We ran DD-r2SCAN on the Ca–vacancy complex (Ca_Ga–V_Ga) in beta-gallia (C2/m) (at Ga sites with 4 O neighbors (average 1.84 Å) and 4 O neighbors (average 1.84 Å), spin moment 3 μB in the +3 charge state and 4 μB in the +2 charge state) (remark: it has rearranged away from the named sites; the same atoms are lower as another defect; the spin is unsure; one charge is never the lowest (negative U); from an extrapolated curve; such values missed their lab check) and found that its lattice relaxation energy in charge state +3, starting from the relaxed structure of charge state +2 is 2.26 eV and its lattice relaxation energy in charge state +2, starting from the relaxed structure of charge state +3 is 4.61 eV. When a Mn substitutional on Zr (Mn_Zr) in baddeleyite (zirconium oxide) (net magnetization 4 μB (q = -1), 5 μB (q = -2)) is calculated with DD-r2SCAN (remark: such values missed their lab check), the lattice relaxation energy in charge state -1, starting from the relaxed structure of charge state -2 is 1.44 eV, the S (q = -1, from the q = -2 geometry) is 31, the effective phonon energy at charge -1, -1/-2 configuration coordinate is 42 meV, the lattice relaxation energy in charge state -2, starting from the relaxed structure of charge state -1 is 1.64 eV, the S (q = -2, from the q = -1 geometry) is 42 and the effective phonon energy at charge -2, -1/-2 configuration coordinate is 35 meV.